## Co [Fm-3m], Cu solute atom at the (111) surface, unreconstructed vicinal (332) surface, close-packed B-type steps (triangular microfacet), terrace width 11.3 Å, Cu adatom in an fcc hollow site on the terrace, one per 7.3 Å of step length
PBEsol results
height above the unrelaxed terrace: 1.84 Å
shortest Cu-Co distance: 2.36 Å

## Mo [Im-3m], Sb solute atom at the (110) surface, Sb adsorbed on the terrace of unreconstructed stepped (5 4 -1), with 11.5 Å terraces and step edges parallel to [1-11], one adatom every 8.1 Å along the step direction
PBEsol results
height above the unrelaxed terrace: 2.05 Å
shortest Sb-Mo distance: 2.69 Å